Calculated properties

Compound & Space group & Method & Result \\
\hline
CaCrO2 & P4/mmm & r²SCAN+U & theoretical density 4.25 g cm⁻³; decomposition energy (negative if stable) 92 meV/atom \\
Sc4InN5 & P4/nmm & r2SCAN & theoretical energy gap 0.34 eV \\
Cr2Sn2S5 & Pnma & HSE06+D3 & net magnetization 0.00 μB per atom \\
Ra2TiO4 & P21/c & HSE06 & E_form -3.01 eV atom⁻¹ \\
SrTiNb2N5 & Cmcm & r²SCAN+rVV10 & theoretical density 6.12 g cm⁻³; decomposition energy (negative if stable) -5 meV/atom; cohesive energy (E_coh) 6.36 eV atom⁻¹; density of states at the Fermi level 0.25 per eV per atom \\
Pt3C & Pnma & r2SCAN & E_form 0.33 eV atom⁻¹ \\
LiFeSe2 & P42/mcm & r²SCAN+rVV10 & E_form -0.65 eV atom⁻¹ \\
Pt3S2 & Pmmm & r²SCAN+rVV10 & theoretical density 12.19 g cm⁻³; decomposition energy (negative if stable) 21 meV/atom; cohesive energy (E_coh) 5.30 eV atom⁻¹; density of states at the Fermi level 0.24 per eV per atom \\